First-principles data

Crystal  Symmetry  Case  Functional  Volume [Å³ per atom]
rhombohedral Co3Ni3Pt  R3m, #160  -2% uniaxial strain parallel to [0001]  DFT-PBEsol  11.2